MnRhIr (space group P4/mmm, #123) / DFT (r2SCAN) / calculated density 14.20 g/cm³ / signed distance to the hull of all other phases (positive above) 18 meV/atom / energy of cohesion 5.57 eV atom⁻¹ / D(E_F) 0.78 per eV per atom